| formula | symmetry | theory | result |
|---|---|---|---|
| CrNi | P4/mmm | r²SCAN | reflectance at a wavelength of 450 nm 66 %; reflectance at a wavelength of 550 nm 64 %; reflectance at a wavelength of 633 nm 57 %; reflectance at a wavelength of 650 nm 56 % |
| NbIr$_{2}$Te$_{6}$ | C2/m | r²SCAN+rVV10 | average volume of iridium atoms by Bader partitioning 20.2 Å^3; average volume of niobium atoms by Bader partitioning 16.0 Å^3; average volume of tellurium atoms by Bader partitioning 28.6 Å^3 |
| Ti$_{8}$FeGa$_{2}$ | Immm | r²SCAN | average volume of titanium atoms by Bader partitioning 13.3 Å^3; average volume of iron atoms by Bader partitioning 22.0 Å^3; average volume of gallium atoms by Bader partitioning 23.9 Å^3 |
| BiCdS$_{2}$Cl | Pnma | r²SCAN shifted to the HSE06 gap | refractive index in the long-wavelength limit 2.69; high-frequency dielectric constant 7.25; 589 nm refractive index 2.93; long-wavelength Δn 0.221; birefringence Δn at 589 nm 0.317; V$_{d}$ 8.7 |